Q: What does MACE-MPA-0 (machine-learned potential) give for YTi<sub>2</sub>Rh<sub>3</sub> (P4/mmm, no. 123)?
A: The volume per atom is 16.8 Å³ per atom.

Task: estimate the DFT (PBEsol) result for Ag<sub>3</sub>ZnAl<sub>6</sub> (P-3m1, no. 164).
Answer: volume per atom 16.1 Å³ per atom

Q: What does hybrid DFT (HSE06) give for K<sub>3</sub>TiCl<sub>6</sub> (R-3, no. 148)?
A: The volume per atom is 30.2 Å³ per atom.

Q: What does PET-OMat-S (machine-learned potential) give for Cr<sub>16</sub>CoNi (C2/m, no. 12)?
A: The volume per atom is 11.5 Å³ per atom.